First-principles data

compound & measured & functional & cell parameter a [Å] \\
\hline
L21 Co$_{2}$MnGe & a = 5.745 Å (Cu2MnAl type) & revPBE+D3 & 5.658 \\